DFT results

1. TiCrO4 (100) (space group Pmn21, No. 31), 7.3 Å thin film: PET-OMat-S (machine-learned potential) surface energy γ 0.95 J/m2
2. Ga2Al3P2As3 (100) (space group Imm2, No. 44), 8.0 Å thin film: GGA-PBEsol (remark: doubtful: it includes the strain energy of another functional's geometry) surface energy γ 0.82 J/m2
3. InGaAlP3 (010) (space group Imm2, No. 44), 6.0 Å thin film: GGA-PBE surface energy γ 0.77 J/m2
4. HfNF (100) (space group Pmn21, No. 31), 8.3 Å thin film: SevenNet-0 (machine-learned potential) surface energy γ 1.61 J/m2
5. polar orthorhombic HfO2 (100) (space group Pca21, No. 29), 10.6 Å thin film: DFT-LDA (remark: doubtful: it includes the strain energy of another functional's geometry) surface energy γ 1.99 J/m2
6. CoNi (001) (space group Pmmn, No. 59), 8.5 Å thin film: GGA-PBEsol surface energy γ 3.50 J/m2
7. MgCdSTe (11-20) (space group R3m, No. 160), 8.6 Å thin film: DFT-LDA surface energy γ 0.43 J/m2
8. wurtzite HgTe (10-10), 16.0 Å thin film: GGA-PBEsol surface energy γ 0.16 J/m2